DFT results

Ni₃Al₅ in No. 12 by EAM (force field) -> VRH shear modulus G 56.85 GPa, Hill-averaged Young's modulus 149.9 GPa, VRH Poisson's ratio 0.318, longitudinal sound velocity vl (polycrystalline) 6.510 km s⁻¹, polycrystalline shear wave velocity 3.362 km s⁻¹, ΘD (elastic) 478.6 K
AgLaO₂ in No. 166 by DFT (r2SCAN) -> VRH shear modulus G 23.06 GPa, Hill-averaged Young's modulus 64.23 GPa, elastic modulus C11 151.2 GPa, elastic modulus C12 63.75 GPa, elastic modulus C13 70.20 GPa
Sc₂PdZn in No. 225 by PET-MAD-S 1.6 (machine-learned potential) -> VRH shear modulus G 38.98 GPa, Hill-averaged Young's modulus 102.1 GPa, elastic modulus C11 126.8 GPa, elastic modulus C12 70.75 GPa, elastic modulus C44 48.61 GPa, VRH Poisson's ratio 0.310
HfTi2SiC4 in P3m1 by PET-OMAD-S (machine-learned potential) -> VRH shear modulus G 41.72 GPa, Hill-averaged Young's modulus 115.2 GPa, elastic modulus C11 240.3 GPa, elastic modulus C12 126.6 GPa, elastic modulus C13 135.0 GPa, elastic modulus C33 187.1 GPa
Ti2CoCu in P4/mmm by MACE-MPA-0 (machine-learned potential) -> VRH shear modulus G 21.08 GPa, Hill-averaged Young's modulus 60.06 GPa, elastic modulus C11 147.8 GPa, elastic modulus C12 125.4 GPa, elastic modulus C13 126.3 GPa, elastic modulus C33 140.5 GPa
ordered Zn₀.₃₇₅Cd₀.₆₂₅Se₀.₅Te₀.₅ in No. 8 by Stillinger-Weber (force field) -> VRH shear modulus G 25.71 GPa, Hill-averaged Young's modulus 66.66 GPa, VRH Poisson's ratio 0.296, longitudinal sound velocity vl (polycrystalline) 3.933 km s⁻¹, polycrystalline shear wave velocity 2.116 km s⁻¹, ΘD (elastic) 229.9 K
RbGaAsH in P63mc by DFT (PBEsol) -> VRH shear modulus G 22.89 GPa, Hill-averaged Young's modulus 56.40 GPa, elastic modulus C11 77.96 GPa, elastic modulus C12 29.75 GPa, elastic modulus C13 16.75 GPa
YPt₇ in No. 225 by PET-OMAD-S (machine-learned potential) -> VRH shear modulus G 69.51 GPa, Hill-averaged Young's modulus 187.9 GPa, elastic modulus C11 273.6 GPa, elastic modulus C12 180.1 GPa, elastic modulus C44 90.68 GPa, VRH Poisson's ratio 0.352
KBrI6 in C2/m by SevenNet-l3i5+D3(BJ) (machine-learned potential) -> VRH shear modulus G 3.93 GPa, Hill-averaged Young's modulus 10.65 GPa, VRH Poisson's ratio 0.355, longitudinal sound velocity vl (polycrystalline) 2.061 km s⁻¹, polycrystalline shear wave velocity 0.977 km s⁻¹, ΘD (elastic) 92.45 K
NaScTe₂ in No. 166, in the NaLuTe₂ lattice by MACE-MPA-0 (machine-learned potential) -> VRH shear modulus G 16.16 GPa, Hill-averaged Young's modulus 39.43 GPa, elastic modulus C11 56.64 GPa, elastic modulus C12 12.21 GPa, elastic modulus C13 11.09 GPa, elastic modulus C33 34.61 GPa
KHgBr₃ in No. 221 by PET-OMAD-S (machine-learned potential) -> VRH shear modulus G 8.01 GPa, Hill-averaged Young's modulus 21.87 GPa, elastic modulus C11 43.10 GPa, elastic modulus C12 19.05 GPa, elastic modulus C44 6.07 GPa, VRH Poisson's ratio 0.365
potassium tetrachlorozincate in No. 12 by DFT (PBEsol) -> VRH shear modulus G 9.56 GPa, Hill-averaged Young's modulus 24.40 GPa, VRH Poisson's ratio 0.276, longitudinal sound velocity vl (polycrystalline) 3.363 km s⁻¹, polycrystalline shear wave velocity 1.871 km s⁻¹
SrAu₂ZnSn in No. 22, ordered variant in F222 by PET-OMat-S (machine-learned potential) -> VRH shear modulus G 11.82 GPa, Hill-averaged Young's modulus 33.14 GPa, frequency of the highest optical mode at Γ in the computed cell 146.4 cm⁻¹, energy relative to the I4̄m2 ordering 5.096 meV/atom, VRH Poisson's ratio 0.402, longitudinal sound velocity vl (polycrystalline) 2.795 km s⁻¹
Ga3Se2S in P3m1 by PET-OMat-S+D3(BJ) (machine-learned potential) -> VRH shear modulus G 20.36 GPa, Hill-averaged Young's modulus 50.52 GPa, elastic modulus C11 101.4 GPa, elastic modulus C12 25.55 GPa, elastic modulus C13 9.81 GPa, elastic modulus C33 37.69 GPa
CaLi₂Ga in No. 225 by PET-OMAD-S (machine-learned potential) -> VRH shear modulus G 12.14 GPa, Hill-averaged Young's modulus 32.09 GPa, VRH Poisson's ratio 0.322, longitudinal sound velocity vl (polycrystalline) 4.161 km s⁻¹, polycrystalline shear wave velocity 2.131 km s⁻¹, ΘD (elastic) 265.4 K
V₃WFe₂ in No. 123 by MACE-MPA-0 (machine-learned potential) -> VRH shear modulus G 79.78 GPa, Hill-averaged Young's modulus 215.2 GPa, elastic modulus C11 336.0 GPa, elastic modulus C12 201.7 GPa, elastic modulus C13 181.1 GPa, elastic modulus C33 337.3 GPa
Rb₂BaPb₂Te₄ in No. 12 by PET-OMat-S (machine-learned potential) -> VRH shear modulus G 6.89 GPa, Hill-averaged Young's modulus 17.66 GPa, VRH Poisson's ratio 0.280, longitudinal sound velocity vl (polycrystalline) 2.087 km s⁻¹, polycrystalline shear wave velocity 1.153 km s⁻¹, ΘD (elastic) 108.5 K
potassium hexafluoroantimonate in No. 148 by DFT (PBEsol) -> VRH shear modulus G 6.47 GPa, Hill-averaged Young's modulus 16.75 GPa, elastic modulus C11 24.25 GPa, elastic modulus C12 11.48 GPa, elastic modulus C13 6.73 GPa
Hg₆TeS₅ in No. 157 by DFT (r2SCAN) -> VRH shear modulus G 14.05 GPa, Hill-averaged Young's modulus 38.77 GPa, elastic modulus C11 72.84 GPa, elastic modulus C12 46.36 GPa, elastic modulus C13 39.84 GPa, elastic modulus C33 87.06 GPa
ordered Cd₀.₃₇₅Mg₀.₆₂₅S₀.₅Se₀.₅ in No. 156 by MACE-MPA-0 (machine-learned potential) -> VRH shear modulus G 15.97 GPa, Hill-averaged Young's modulus 43.16 GPa, elastic modulus C11 71.66 GPa, elastic modulus C12 41.31 GPa, elastic modulus C13 32.37 GPa, elastic modulus C33 80.99 GPa
LaYTa2O8 in C2 by MACE-MPA-0 (machine-learned potential) -> VRH shear modulus G 61.18 GPa, Hill-averaged Young's modulus 159.9 GPa, VRH Poisson's ratio 0.307, longitudinal sound velocity vl (polycrystalline) 5.433 km s⁻¹, polycrystalline shear wave velocity 2.867 km s⁻¹, ΘD (elastic) 402.3 K
Ag₂CuAu₃ in No. 156 by PET-MAD-S 1.6 (machine-learned potential) -> VRH shear modulus G 28.96 GPa, Hill-averaged Young's modulus 80.31 GPa, elastic modulus C11 165.9 GPa, elastic modulus C12 108.2 GPa, elastic modulus C13 86.70 GPa, elastic modulus C33 167.8 GPa
Zr₃S in No. 182 by DFT (PBEsol) -> VRH shear modulus G 41.02 GPa, Hill-averaged Young's modulus 110.5 GPa, elastic modulus C11 175.0 GPa, elastic modulus C12 88.70 GPa, elastic modulus C13 97.91 GPa, elastic modulus C33 162.1 GPa
Hf₂VGe₂ in No. 127 by PET-OMat-S (machine-learned potential) -> VRH shear modulus G 85.98 GPa, Hill-averaged Young's modulus 215.4 GPa, elastic modulus C11 236.9 GPa, elastic modulus C12 125.5 GPa, elastic modulus C13 87.68 GPa, elastic modulus C33 235.6 GPa
ordered LiAl₀.₅Ga₀.₅Se₂ in No. 82 by PET-OMAD-S (machine-learned potential) -> VRH shear modulus G 16.84 GPa, Hill-averaged Young's modulus 43.98 GPa, elastic modulus C11 53.27 GPa, elastic modulus C12 25.16 GPa, elastic modulus C13 32.78 GPa, elastic modulus C33 52.42 GPa
MnCr4Al in F-43m by PET-OMat-S (machine-learned potential) -> VRH shear modulus G 78.08 GPa, Hill-averaged Young's modulus 204.9 GPa, elastic modulus C11 281.8 GPa, elastic modulus C12 132.2 GPa, elastic modulus C44 80.38 GPa, VRH Poisson's ratio 0.312
Ga₂B₂As₃Sb in No. 156 by PET-OMat-S (machine-learned potential) -> VRH shear modulus G 30.23 GPa, Hill-averaged Young's modulus 79.64 GPa, elastic modulus C11 105.8 GPa, elastic modulus C12 40.19 GPa, elastic modulus C13 56.79 GPa, elastic modulus C33 153.3 GPa
Sc₂FeAlC in No. 123 by MACE-MPA-0 (machine-learned potential) -> VRH shear modulus G 70.00 GPa, Hill-averaged Young's modulus 172.3 GPa, elastic modulus C11 227.2 GPa, elastic modulus C12 40.58 GPa, elastic modulus C13 49.29 GPa, elastic modulus C33 226.6 GPa
ordered BeGeP₁.₅Sb₀.₅ in No. 5 by DFT (PBEsol) -> VRH shear modulus G 56.35 GPa, Hill-averaged Young's modulus 136.7 GPa, VRH Poisson's ratio 0.213, longitudinal sound velocity vl (polycrystalline) 6.114 km s⁻¹, polycrystalline shear wave velocity 3.691 km s⁻¹
Sr₂Cr₃O₅ in No. 65 by PET-OMat-S (machine-learned potential) -> VRH shear modulus G 38.28 GPa, Hill-averaged Young's modulus 101.1 GPa, VRH Poisson's ratio 0.320, longitudinal sound velocity vl (polycrystalline) 5.554 km s⁻¹, polycrystalline shear wave velocity 2.858 km s⁻¹, ΘD (elastic) 390.1 K
TiTa in No. 59 by EAM (force field) -> VRH shear modulus G 48.25 GPa, Hill-averaged Young's modulus 130.0 GPa, VRH Poisson's ratio 0.347, longitudinal sound velocity vl (polycrystalline) 4.410 km s⁻¹, polycrystalline shear wave velocity 2.133 km s⁻¹, ΘD (elastic) 272.8 K
Ru₄ZnGa₅ in No. 123 by DFT (PBEsol) (remark: doubtful) -> VRH shear modulus G 77.60 GPa, Hill-averaged Young's modulus 204.3 GPa, elastic modulus C44 75.72 GPa, VRH Poisson's ratio 0.316, longitudinal sound velocity vl (polycrystalline) 5.380 km s⁻¹, polycrystalline shear wave velocity 2.788 km s⁻¹